DFT results

Ge substituting for Ga in orthorhombic GaAl₃P₂As₂ (space group Cmm2, #35) (1/4 substitution) was studied in r²SCAN+D3(BJ)-ATM, where its calculated largest Eg near the Fermi energy equals 1.268 eV and its calculated HOMO-LUMO energy gap ΔEHL equals 0.000 eV.
Within DFT-LDA, a neutral Si-on-Nb antisite defect in tetragonal niobium nickel silicide NbNiSi₂ (space group P4/nmm, #129) (32 atoms per supercell, pure elements as reference) (remark: doubtful: it includes the strain energy of another functional's geometry) is found to have a defect formation enthalpy ΔHf of 3.97 eV.
Within HSE06 hybrid DFT, a neutral La-on-Ca antisite defect in trigonal calcium lanthanum telluride CaLa₂Te₃ (space group P-3m1, #164) (24 atoms per supercell, pure elements as reference) (remark: doubtful: it includes the strain energy of another functional's geometry) is found to have a defect formation enthalpy ΔHf of 0.12 eV.
Within r2SCAN meta-GGA, monoclinic Al₃Ga₅As₇Sb (space group Pm, #6) is found to have an E_form of -0.45 eV/atom.
Within r2SCAN meta-GGA, the (010) surface of orthorhombic cesium potassium platinum oxide CsKPt₂O₄ (space group Amm2, #38) (10.2 Å slab) (remark: doubtful) is found to have a work function φ of 3.45 eV.
Within HSE06 hybrid DFT, the (110) surface of monoclinic Co₂Ge₃O₈ (space group C2/m, #12) (14.7 Å slab) is found to have a calculated band-gap energy of 3.42 eV.
Within HSE06 hybrid DFT, the (101) surface of tetragonal vanadium selenide V₅Se₄ (space group I4/m, #87) (12.3 Å slab) (remark: doubtful: the cells may differ in a second way, such as a distortion that only some of them made, so their differences needn't come from the stated change) is found to have a work function φ of 3.98 eV.
Au substituting for Rh in tetragonal Nb-Ir-Rh compound Nb₂Ir₉Rh (space group P4/mmm, #123) (1/4 substitution) was studied in HSE06 hybrid DFT, where its mean density of states in a window of roughly ±0.4 eV centred on EF equals 0.522 states/eV per atom.
Within N12, cubic yttrium indium oxide Y₃InO (space group Pm-3m, #221) is found to have a mean density of states in a window of roughly ±0.4 eV centred on EF of 0.615 states/eV per atom.
Within MACE-MPA-0 (machine-learned potential), V2Pd3 (space group I4/mmm) is found to have an E_form of -0.22 eV/atom.
Within r2SCAN meta-GGA, I substituting for Cl in monoclinic AgBi₂Se₃Cl (space group P2₁/m, #11) (1/4 substitution) is found to have a substitution energy E_sub of 0.95 eV.
Within MACE-MPA-0 (machine-learned potential), W2NiIr3Co2 (space group Pm) is found to have a polycrystalline transverse sound velocity of 3.005 km/s and a ΘD (elastic) of 420.8 K.